Calculated properties

1. isolated system of one neutral vanadium atom and one neutral lanthanum atom, b = 0 trajectory on the lowest electronic state found, as a function of relative translational energy: scalar-relativistic CCSD(T) (remark: not checked against measurements) turning-point distance for a collision energy of 10 eV 1.572 Å, turning-point distance for a collision energy of 30 eV 1.362 Å, turning-point distance for a collision energy of 100 eV 1.095 Å, turning-point distance for a collision energy of 300 eV 0.859 Å, turning-point distance for a collision energy of 1000 eV 0.613 Å, turning-point distance for a collision energy of 3000 eV 0.4387 Å